Simulation summary

MnP-type MoAs (space group Pnma, No. 62) was studied in r²SCAN, where its ratio of absorption cross-section to particle volume for a small sphere suspended in water at wavelengths of 400 to 700 nm equals 12 μm²/μm³ and its ratio of absorption cross-section to particle volume for a small sphere suspended in water at wavelengths of 700 to 1350 nm equals 4.6 μm²/μm³. cubic Co₄MnY (space group F4̄3m, No. 216) was studied in r²SCAN, where its interband imaginary permittivity ε″ at 0.5 eV equals 29, its interband imaginary permittivity ε″ at 0.75 eV equals 39, its interband imaginary permittivity ε″ at 1 eV equals 47, its interband imaginary permittivity ε″ at 1.25 eV equals 52, its interband imaginary permittivity ε″ at 1.5 eV equals 36 and its interband imaginary permittivity ε″ at 2 eV equals 24.